{"compound": "Co2Al2Ge", "space_group": "No. 164", "system": "neutral vacant Ge site, 30-atom supercell, elemental reference states", "method": "r²SCAN", "remark": "doubtful: it includes the strain energy of another functional's geometry", "energy of formation [eV]": 3.09}
{"compound": "Mg5Al9", "space_group": "No. 166", "system": "neutral vacant Al site (site 3 of 3), 56-atom cell, Mg-rich growth conditions", "method": "HSE06", "remark": "doubtful: it includes the strain energy of another functional's geometry", "energy of formation [eV]": 0.51}
{"compound": "Hf3ZrC2Te2", "space_group": "No. 156", "system": "neutral N interstitial, 32-atom supercell, elemental reference states", "method": "PBEsol", "energy of formation [eV]": 1.00}
{"compound": "Sc4PdAg3", "space_group": "P4/mmm", "system": "neutral Sc vacancy (8-fold site), 32-atom cell, from the pure elements", "method": "PET-OMat-S (machine-learned potential)", "energy of formation [eV]": 1.68}